DFT results

Task: estimate the M06-SX result for orthorhombic SnCs₂Br₃ClI₂ (space group Fmm2).
Answer: calculated bandgap energy 2.3 eV

Q: What does PBEsol give for Zn substituting for Al (site 1 of 2) in Ti3TaAl4 (space group C2/m) (1 in 16)?
A: The mean density of states in a window of roughly ±0.4 eV centred on EF is 0.773 states/eV per atom.

Task: estimate the HSEsol result for the (010) surface plane of monoclinic Zn₂HgTe₃ (space group Cc) (19.8 Å thin film).
Answer: ionization energy 5.6 eV

Task: estimate the HSE06 result for the point defect V_Y⁰ in tetragonal Sn₂Y₂La₂O (space group I4/mmm) (35-atom supercell, elemental reference states) (remark: doubtful: it includes the strain energy of another functional's geometry).
Answer: E_form 0.8 eV

Q: What does GFN1-xTB (tight binding) give for the point defect V_Si⁰ in orthorhombic Ge₅Si₂C (space group Cmm2) (32 atoms per supercell)?
A: The mean density of states in a window of roughly ±0.4 eV centred on EF is 0.420 states/eV per atom.

Task: estimate the rev-vdW-DF2 result for the point defect Cd_Hg (4-fold site) in orthorhombic mercuric sulfide (space group Pmn2₁) (site fraction 1/12) (remark: doubtful: a label or description may not fit the structure that was computed).
Answer: lattice parameter along the a axis 11.51 Å, lattice constant b 4.000 Å and c lattice constant 6.331 Å

Q: What does r2SCAN give for the point defect Ni_Cu in monoclinic WCuO₃F₂ (space group P2₁/m) (site fraction 1/4)?
A: The energy of substitution is -0.8 eV.

Task: estimate the rev-vdW-DF2 result for Mg4Al3GaS10 (space group Cm).
Answer: directionally averaged hole effective mass (harmonic mean) 0.813 m0 and Mg₂Ga₂S₅–Mg₂Al₂S₅ mixing energy (P3̄m1 endmembers as reference) 0.200 meV atom⁻¹

Q: What does optPBE-vdW give for the point defect Zn_Tl (4-fold site) in monoclinic ZrTl₄S₄ (space group C2/m) (site fraction 1/12) (remark: doubtful: the k-mesh, or the interpolation on it, may be too coarse)?
A: The calculated largest energy gap near the Fermi level is 1.414 eV.

Task: estimate the r2SCAN+SOC result for the (010) surface of LaPd8In2 (space group P-1) (12.3 Å film) (remark: doubtful: it includes the strain energy of another functional's geometry).
Answer: E_surf 1.3 J/m²

Task: estimate the r2SCAN result for the (101) surface plane of tetragonal Ni₂PtSc₃ (space group P4/mmm) (12.0 Å thin film).
Answer: vacuum work function 3.5 eV

Task: estimate the r2SCAN result for the point defect V_O⁰ (next to 2 Fe) in trigonal Fe₂HfBa₃O₉ (space group P3̄m1) (30 atoms per supercell).
Answer: calculated E_LUMO − E_HOMO 0.000 eV

Q: What does HISS+SOC give for the (100) surface plane of tetragonal InNi₂Lu₂ (space group P4/mbm) (7.2 Å thin film)?
A: The calculated bandgap energy is 0.0 eV.

Q: What does r2SCAN+D3(BJ) give for the point defect As_Se (site 2 of 5) in trigonal ordered SnS₀.₇₅Se₁.₂₅ (space group P3m1) (site fraction 1/15) (remark: doubtful)?
A: The energy of substitution is 1.8 eV.

Task: estimate the HSE06 result for the point defect V_P⁰ (next to 1 Pd and 3 Si) in orthorhombic PdSi₂P₃ (space group Imm2) (30 atoms per supercell) (remark: doubtful: the average over energy may be far from the value at the Fermi level itself, and can even change the other way).
Answer: mean density of states in a window of roughly ±0.4 eV centred on EF 0.119 states/eV per atom

Q: What does HISS give for monoclinic GaAg₂S₃ (space group Cc)?
A: The calculated bandgap energy is 0.0 eV.